{"compound": "Ta5Ge3", "space_group": "I4/mcm", "method": "B3LYP", "cell length a [angstrom]": 6.688, "c [angstrom]": 12.150, "experimental value": "a = 6.6, c = 12.01 Å (α, tetragonal)"}